DFT results

Sn(SO₃)₂ [No. 14]; DFT (r2SCAN); E_f: -1.3 eV/atom
CsPbAsBr6 [P312]; r²SCAN with spin–orbit coupling; valence-band spin splitting Δv: 65 meV; conduction-band spin splitting: 0.00 meV
ordered Hf₀.₅Ti₀.₅Se₂ [No. 12]; hybrid DFT (HSE06); calculated energy band gap: 0.5 eV
Mg₆Ir₅Zn [No. 65]; DFT (r2SCAN); free-carrier plasma frequency: 4.98 eV; square root of the mean-square Fermi velocity: 5.93 ×10⁵ m/s; interconnect figure of merit ρλ: 13.3 ×10⁻¹⁶ Ω m²; ωp,min: 4.26 eV; largest principal value of ωp: 5.52 eV; best-axis ρλ: 11.4 ×10⁻¹⁶ Ω m²